formula & theory & shortest adsorbate-to-substrate C–Rh bond distance [Å] & maximum C-C bond length within the adsorbate [Å] \\
\hline
cyclo[C(CH3)CH2CH2CHCH] adsorbed on Rh(211) & rev-vdW-DF2 & 2.11 & 1.55 \\